{"compound": "MgHgZn2Te4", "space_group": "P-4m2", "method": "DFT (PBE)", "formation energy from the elements [eV/atom]": -0.48}
{"compound": "WSn2", "space_group": "#180", "method": "DFT (LDA)", "remark": "doubtful: it includes the strain energy of another functional's geometry", "formation energy from the elements [eV/atom]": 0.42}
{"compound": "ordered Sn0.2Ge0.2Si0.6", "space_group": "#160", "method": "DFT (LDA)", "formation energy from the elements [eV/atom]": 0.10}
{"compound": "Lu3ScAg4", "space_group": "#229", "method": "revTPSS", "remark": "doubtful: it includes the strain energy of another functional's geometry", "formation energy from the elements [eV/atom]": -0.29}
{"compound": "ordered W0.5Mo0.5N", "space_group": "#156", "system": "P3m1-ordered, unlike-pair fraction 6%", "method": "PET-OMat-S (machine-learned potential)", "formation energy from the elements [eV/atom]": -0.39}
{"compound": "Sn2InNbO6", "space_group": "#38", "method": "DFT (PBE)", "formation energy from the elements [eV/atom]": -1.79}
{"compound": "HfZr2GeO8", "space_group": "#38", "method": "DFT (PBEsol)", "formation energy from the elements [eV/atom]": -2.97}
{"compound": "YAl3O6", "space_group": "#146", "method": "DFT (r2SCAN)", "remark": "doubtful: it includes the strain energy of another functional's geometry", "formation energy from the elements [eV/atom]": -3.43}